Calculated properties

According to r2SCAN+rVV10, Im-3m Na(110) on Fd-3m ScNi2(110) has an ideal work of separation (W<sub>sep</sub>) of 1.46 J/m^2, a shortest film–substrate distance of 2.81 Å and a work function of Na minus that of ScNi<sub>2</sub> of -1.29 eV.

According to r2SCAN+rVV10, Im-3m W(110) on Pnma Ca3SiO(110), fit 3 (remark: this method failed a lab check: work of separation) has an ideal work of separation (W<sub>sep</sub>) of 2.07 J/m^2.

According to r2SCAN+rVV10, Ag(001)/PbWO<sub>4</sub>(101) (remark: this method failed a lab check: a work of adhesion's change between two substrates) has a separation work of 0.510 J/m^2, an effective work of adhesion min(W<sub>sep</sub>, 2γ_metal) of 0.513 J/m^2 and a θ<sub>c</sub> of 127 degrees.

According to r2SCAN+rVV10, Fm-3m TiN(100) on Fm-3m LaN(100) (remark: this method failed a lab check: work of separation) has an ideal work of separation (W<sub>sep</sub>) of 1.05 J/m^2.

At the r2SCAN+rVV10 level, PbBrF(001) covered by PbS(100), fit 2 shows an ideal work of separation (W<sub>sep</sub>) of 0.265 J/m^2, a shortest film–substrate distance of 3.42 Å and a dipole-induced potential shift at the interface of 0.0745 eV.

At the r2SCAN+rVV10 level, CuInS<sub>2</sub>(101) covered by RbO(001) shows an ideal work of separation (W<sub>sep</sub>) of 0.476 J/m^2, a shortest film–substrate distance of 3.23 Å and a dipole-induced potential shift at the interface of -3.88 eV.

At the r2SCAN+rVV10 level, In<sub>6</sub>S<sub>7</sub>(001) covered by InS(010) shows an ideal work of separation (W<sub>sep</sub>) of 0.753 J/m^2, a shortest film–substrate distance of 2.52 Å and a dipole-induced potential shift at the interface of 1.25 eV.

According to r2SCAN+rVV10, SrS(100) covered by Ta<sub>4</sub>N<sub>5</sub>(100), fit 2 (remark: this method failed a lab check: work of separation) has an ideal work of separation (W<sub>sep</sub>) of 1.13 J/m^2.

At the r2SCAN+rVV10 level, Fm-3m RbCl(110) on F-43m SiGe(110) shows an ideal work of separation (W<sub>sep</sub>) of 0.375 J/m^2, a shortest film–substrate distance of 2.20 Å and a dipole-induced potential shift at the interface of -1.97 eV.

At the r2SCAN+rVV10 level, cubic C(100) covered by NiSb(10-10) (remark: this method failed a lab check: work of separation) shows an ideal work of separation (W<sub>sep</sub>) of 1.99 J/m^2.

According to r2SCAN+rVV10, tetragonal BaTiO<sub>3</sub>(100) covered by cubic CdSe(100) has an ideal work of separation (W<sub>sep</sub>) of 0.636 J/m^2, a shortest film–substrate distance of 2.30 Å and a dipole-induced potential shift at the interface of 0.739 eV.

At the r2SCAN+rVV10 level, As<sub>2</sub>Te<sub>3</sub>(001) covered by Si<sub>3</sub>Ge(110) [diamond structure (100)] shows an ideal work of separation (W<sub>sep</sub>) of 1.79 J/m^2, a shortest film–substrate distance of 2.38 Å and a dipole-induced potential shift at the interface of -0.114 eV.

At the r2SCAN+rVV10 level, Ni<sub>3</sub>Se<sub>2</sub>(10-11) covered by TaN(10-10) (P-6m2) shows an ideal work of separation (W<sub>sep</sub>) of 1.18 J/m^2, a shortest film–substrate distance of 2.01 Å and a work function of TaN minus that of Ni<sub>3</sub>Se<sub>2</sub> of 0.735 eV.

At the r2SCAN+rVV10 level, Mg<sub>2</sub>Ge(111) covered by fcc Co(111) (remark: this method failed a lab check: work of separation) shows an ideal work of separation (W<sub>sep</sub>) of 1.91 J/m^2.

According to r2SCAN+rVV10, SiC<sub>2</sub>N<sub>4</sub>(110) covered by Ni<sub>3</sub>Sn<sub>4</sub>(001) (remark: this method failed a lab check: work of separation) has an ideal work of separation (W<sub>sep</sub>) of 0.406 J/m^2.

According to r2SCAN+rVV10, Ag<sub>2</sub>ZnSnS<sub>4</sub>(103) covered by AgGaS<sub>2</sub>(103) has an ideal work of separation (W<sub>sep</sub>) of 1.34 J/m^2, a shortest film–substrate distance of 2.26 Å and a dipole-induced potential shift at the interface of 0.831 eV.